First-principles data

| formula | space group | system | theory | net spin magnetization summed over all Hf sites [electrons] | net spin magnetization summed over all O sites [electrons] | net spin magnetization summed over all Sc sites [electrons] | net spin magnetization summed over all Sn sites [electrons] |
|---|---|---|---|---|---|---|---|
| monoclinic HfO2 | P21/c, no. 14 | Sc at the Hf position paired with Sn at the Hf position (Sc_Hf–Sn_Hf), charge 0, spin 1/2, about C1 symmetry | PBEsol on HSE06 geometries | -0.04 | 1.05 | -0.01 | 0.00 |